Computed values

formula, symmetry, case, theory, remark, result
magnesium cobalt manganese oxide (Mg₆CoMnO₈), "P4/mmm, no. 123", T = 300 K, r²SCAN+U, -, "κ_L ∥ a (within one 100 nm grain) 12 W/(m·K); κ_L ∥ b (within one 100 nm grain) 12 W/(m·K); single-grain lattice thermal conductivity κ_l (c axis, 100 nm grain) 12 W/(m·K)"
Cu3TaTe3S, R3m, -, r²SCAN+rVV10 and r²SCAN, -, "largest thickness-shear coupling k² 0.7 %; maximum e_31,f of a clamped film 0.15 C m⁻²; (e_31,f²/ε)_max 0.3 GPa"
Mo₂CuSbO₈, "C2/c, no. 15", conduction electrons, r²SCAN+SOC, "The undoped crystal's own electrons and holes change the coefficient by 10 μV/K or more up to 10¹⁸ per cm³ at 600 K and up to 10²⁰ at 900 K, and the second set's often at heavier doping and lower temperature too. Those values hang on the gap, and on giving electrons and holes the same relaxation time. r2SCAN usually makes a gap too narrow. HSE06 gives these bands a gap of 1.51 eV", "S (600 K, doping 1e+18 cm⁻³) -594 μV/K; S (600 K, doping 1e+19 cm⁻³) -542 μV/K; S (600 K, doping 1e+20 cm⁻³) -349 μV/K; S (600 K, doping 1e+21 cm⁻³) -162 μV/K"
In2AsP, P-4m2, -, r²SCAN+rVV10 and r²SCAN, -, mean optical dielectric constant 11.03